compound & symmetry & case & functional & result \\
\hline
ZnIn2As2Se & Imm2 & (100) surface & r2SCAN & adsorption energy of the undissociated NH$_3$ molecule with the r²SCAN meta-GGA -1.09 eV \\
Pd$_7$Np & Fm$\bar{3}$m, No. 225 & - & r2SCAN & crystal density 12.64 g/cc; decomposition energy ΔE$_d$ (compound minus competing phases) 15 meV atom⁻¹; cohesive energy 4.54 eV/atom; density of states at the Fermi level 0.31 per eV per atom \\
Zn$_8$Cu$_{16}$Ge$_8$OS$_{31}$ & Cm, No. 8 & - & r2SCANh & magnetic moment 0.0 Bohr magnetons per atom \\
Al2BiAs & I-42d & - & a fit to the RPA's screening (on r2SCAN's bands) & inverse screening length 1.15 Å⁻¹ \\